DFT results

Within PBEsol on r²SCAN geometries, Zr-site Zn in amorphous Ni50Zr50 (arithmetic mean over sites) (remark: not checked against measurements; a learned potential made the glass; only 1 site gave a value; sites were chosen for an easy hop of the host's atom) is found to have a dopant–vacancy pair binding energy, adjacent Zr vacancy, positive if attractive of -0.15 eV and a migration energy for exchange with a neighbouring Zr vacancy of 0.30 eV.

Zr-site Pd in amorphous ZrB2 (arithmetic mean over sites) was studied in RPBE on r²SCAN geometries (remark: not checked against measurements; a learned potential made the glass; some hops differ from the host atom's; sites were chosen for an easy hop of the host's atom), where its dopant–vacancy pair binding energy, adjacent Zr vacancy, positive if attractive equals 0.26 eV.

Zr-site Mg in amorphous Ru50Zr50 (arithmetic mean over sites) was studied in r²SCAN (remark: not checked against measurements; a learned potential made the glass; only 1 site gave a value; sites were chosen for an easy hop of the host's atom), where its dopant–vacancy pair binding energy, adjacent Zr vacancy, positive if attractive equals 0.02 eV and its migration energy for exchange with a neighbouring Zr vacancy equals 0.22 eV.

Within r²SCAN, Ga on Zr's site in amorphous Ru50Zr50 (mean over sites) (remark: not checked against measurements; a learned potential made the glass; only 1 site gave a value; sites were chosen for an easy hop of the host's atom) is found to have a dopant–vacancy pair binding energy, adjacent Zr vacancy, positive if attractive of 0.01 eV and a migration energy for exchange with a neighbouring Zr vacancy of 0.23 eV.

Zr-site Ta in amorphous Zr41Si11N48 (arithmetic mean over sites) was studied in PBEsol on r²SCAN geometries (remark: not checked against measurements; a learned potential made the glass; sites were chosen for an easy hop of the host's atom), where its dopant–vacancy pair binding energy, adjacent Zr vacancy, positive if attractive equals -0.03 eV.

Bi on Zr's site in amorphous ZrB2 (mean over sites) was studied in r²SCAN (remark: not checked against measurements; a learned potential made the glass; sites were chosen for an easy hop of the host's atom), where its dopant–vacancy pair binding energy, adjacent Zr vacancy, positive if attractive equals 0.48 eV, its migration energy for exchange with a neighbouring Zr vacancy equals 0.99 eV and its vacancy-hop activation energy relative to Zr self-diffusion (migration barrier difference minus binding energy) equals -0.93 eV.